Computed values

- Nb₆CuP₂ (P-62m): MS-PBEl volume 15.9 Å^3/atom
- Hf₃N₄(001) slab (C2/m), d_slab = 16.2 Å: TM ionization energy 5.24 eV
- GeBi₄Se₇ (P-3m1): PBE0-1/3 calculated max. energy gap near EF 1.928 eV, calculated E_LUMO − E_HOMO 1.928 eV
- TaWS₃Se (Cm), nanosheet, layer count 1: HSEsol density of states N(E) averaged over approximately EF ± 0.2 eV 0.308 states/eV per atom
- Ag₅Cu₄ (I4mm), point defect V_Ag⁰ (site 4 of 5), 36-atom supercell: DFT-LDA density of states N(E) averaged over approximately EF ± 0.4 eV 0.292 states/eV per atom
- ZrSnS₄ (P2₁/m), nanosheet, layer count 1: TASK calculated smallest valence-to-conduction band gap at the same k-point 2.345 eV
- LaInO (P4/nmm): N12 volume 23.2 Å^3/atom
- Hf₂TiSnS₈ (C2/m), nanosheet, layer count 1: HSE06+D3(BJ) electron affinity (EA) 5.54 eV
- RbNaTlBi(11-20) slab (R3m), d_slab = 10.6 Å: SCAN ionization energy 3.04 eV
- ordered Hf₀.₂₅Zr₀.₇₅ (Pmm2), point defect Hf_Zr⁰ (site 2 of 3), 32-atom supercell: DFT (PBEsol) density of states N(E) averaged over approximately EF ± 0.4 eV 1.130 states/eV per atom
- ThOHCl (R-3m): r2SCAN+D3(BJ) (remark: doubtful) CBM effective mass 3.87 m_0
- Ca₄Au₃Sb (I4/mmm), point defect Ni_Au (14-fold site), substituted fraction x = 1/12: r2SCAN+rVV10 (remark: doubtful: it includes the strain energy of another functional's geometry) ΔE_sub 2.19 eV
- Pb₃Cd₃S₅Se (P1), point defect S_Pb⁰ (site 1 of 3), 24-atom supercell: DFT (PBEsol) calculated max. energy gap near EF 0.625 eV, calculated E_LUMO − E_HOMO 0.625 eV
- ReOF₂ (C2/m), nanosheet, thickness of 2 layers: r2SCAN+rVV10 (remark: doubtful) electron work function 7.15 eV
- Sr2MnTeO6 (I4/m), (100) surface, 8.4 Å film: DFT (r2SCAN) (remark: not the ground state) mean distance to the closest neighbouring atom 2.016 angstrom, distance between the top and bottom atomic planes of the slab 7.645 angstrom, shortest interatomic contact 1.731 angstrom
- Cs2Ga2AsPO (Cm): DFT (r2SCAN) enthalpy of formation -0.98 eV atom⁻¹
- AuSnBi (F-43m), point defect Bi_Au⁰, 24-atom supercell: v2-sregTM density of states N(E) averaged over approximately EF ± 0.4 eV 0.374 states/eV per atom
- dolomite-type CaB₂SnO₆, point defect V_Ca⁰, 40-atom supercell: MS0 total spin moment per cell 2 Bohr magnetons, largest atomic spin magnetic moment 0.183 Bohr magnetons
- Cd₂Zn₂S₃Se (R3m), point defect In_Cd (site 1 of 2), substituted fraction x = 1/8: r2SCAN+rVV10 ΔE_sub 1.19 eV
- IrPd₃ (I4/mmm): SG4 density of states N(E) averaged over approximately EF ± 0.4 eV 1.481 states/eV per atom
- NbRu₂Fe (P4/mmm): SevenNet-l3i5 (machine-learned potential) B0 278 GPa
- Y₃ScIn₂N₆ (Pmmm): SevenNet-l3i5 (machine-learned potential) transverse sound velocity vt of the polycrystalline aggregate 3.705 km/s, θD from elastic constants 512.3 K
- ScHfAg(110) slab (Pnma), d_slab = 8.5 Å: hybrid DFT (HSE06) calculated band-gap energy 0.00 eV
- Ba₂Pt₃ZnSi₄ (P-4m2): DFT (PBEsol) density of states N(E) averaged over approximately EF ± 0.4 eV 0.470 states/eV per atom